## Ba₂O₆VW [Fm-3m, #225]
r²SCAN+U results
calculated band gap: 0.57 eV

## ZrOs [Pm-3m]
GGA-PBE results
density: 13.22 g/cm³
energy above competing phases: -168 meV/atom
cohesive energy: 7.85 eV/atom
states at Fermi level: 0.21 per eV per atom

## La2ScGaO6 [P21/c]
r²SCANh results
volume: 12.5 Å³/atom

## CrF₆KMn [F-43m, #216]
r²SCAN+U fit to orders, mean field results
mean-field Curie temperature by the fit to orders: 101 K

## Ni₃TiZr₅ [Fmmm, #69]
r²SCAN results
formation energy: -0.28 eV/atom

## LiO₄ScZr [P2₁, #4]
r²SCAN results
calculated band gap: 4.79 eV

## Gd₆NiSb₂ [P-62m, #189]
GGA-PBE results
magnetic moment: 5.18 μB/atom

## NbPV [Pnma, #62]
GGA-PBE results
formation energy: -0.92 eV/atom

## F₅K₉P₄V₂ [Fmm2, #42]
r²SCAN results
remark: the magnetic order is undecided
magnetic moment: 0.10 μB/atom

## HfNa₂O₃ [C2/m, #12]
GGA-PBE results
formation energy: -2.58 eV/atom

## NiCoO2(OH)2 [P1]
r²SCAN+U+rVV10 results
magnetic moment: 0.12 μB/atom

## CoNi₂Ti [Cmcm, #63]
r²SCAN results
largest atomic moment: 1.25 μB
magnetisation: 0.25 T
size of the spin polarisation at Fermi level: 69 %
lead of parallel spins over the best other order: 67 meV per magnetic atom

## CaMo₆S₈ [R-3, #148]
r²SCAN results
density: 5.18 g/cm³
energy above competing phases: -17 meV/atom
cohesive energy: 4.98 eV/atom
states at Fermi level: 0.68 per eV per atom

## AuCuTe₂Tl₂ [Pmn2₁, #31]
HSE06 results
calculated band gap: 0.58 eV

## Li2RhPb [F-43m]
r²SCAN results
formation energy: -0.34 eV/atom

## CuRh₂Si [Fm-3m, #225]
r²SCAN results
density: 9.92 g/cm³
energy above competing phases: -13 meV/atom
cohesive energy: 5.44 eV/atom
states at Fermi level: 0.34 per eV per atom

## BaO₅SiSr₂ [I4/mcm, #140]
r²SCAN results
magnetic moment: 0.00 μB/atom

## AgI₄In [C2, #5]
GGA-PBE results
density: 3.09 g/cm³
energy above competing phases: 7 meV/atom
cohesive energy: 2.13 eV/atom

## ClHfLa₂N₃ [P4/nmm, #129]
GGA-PBE results
calculated least direct gap: 1.20 eV

## CCo₃ [Pnma, #62]
r²SCAN results
density: 8.69 g/cm³
energy above competing phases: 234 meV/atom
cohesive energy: 5.21 eV/atom
states at Fermi level: 0.82 per eV per atom
measured: density = 8.098 g/cm³ (X-ray)

## CdO₄S [I4₁/a, #88]
r²SCAN results
magnetic moment: 0.00 μB/atom

## TaRuSi [Pnma]
GGA-PBE results
density: 11.57 g/cm³
cohesive energy: 7.14 eV/atom
states at Fermi level: 0.71 per eV per atom

## AlCr₃Mg₂O₈ [R-3m, #166]
HSE06 results
calculated least direct gap: 4.95 eV
density: 4.23 g/cm³

## Br₆InLiRb₂ [Fm-3m, #225]
r²SCAN+rVV10 results
density: 4.19 g/cm³
energy above competing phases: 13 meV/atom
cohesive energy: 3.05 eV/atom

## LiO₄V₂ [Fd-3m, #227]
r²SCAN results
largest atomic moment: 1.17 μB
magnetisation: 0.51 T
size of the spin polarisation at Fermi level: 99 %
lead of parallel spins over the best other order: 11 meV per magnetic atom

## Ba₂O₃Rb₂ [C2/m, #12]
r²SCAN+rVV10 results
magnetic moment: 0.00 μB/atom

## HMnO₂ [Pna2₁, #33]
r²SCAN+rVV10 results
largest atomic moment: 3.36 μB
magnetisation: 1.44 T
lead of parallel spins over the best other order: 4 meV per magnetic atom

## O₅TeTl₄ [P-1, #2]
r²SCAN results
electronic permittivity by r2SCAN: 6.25

## Cl₆K₂LiMo [R3, #146]
r²SCAN+U+rVV10 results
density: 2.63 g/cm³
energy above competing phases: 38 meV/atom

## RbGd3O4F2 [P-3m1]
a learned potential, harmonic, on a structure that the potential relaxed and DFT didn't results
lowest optical phonon at Γ (negative if imaginary) by a learned potential: 62 cm⁻¹
highest phonon at Γ without the LO shift by a learned potential: 637 cm⁻¹
lowest phonon among the waves that double the cell (negative if imaginary) by a learned potential: -63 cm⁻¹
most imaginary phonon (negative, or 0 if there is none) by a learned potential: -83 cm⁻¹
top of the phonon spectrum by a learned potential: 639 cm⁻¹

## BaEr₂S₂Se₃Sr [Cmc2₁, #36]
GGA-PBE results
remark: 4f moments left out
magnetic moment: 0.00 μB/atom

## CaEu₄F₁₀ [Immm, #71]
r²SCAN+U, with Eu²⁺ and U = 5 eV results
position of the lowest empty 4f level by r2SCAN+U: 15.4 eV
position of the highest filled 4f level by r2SCAN+U: 4.7 eV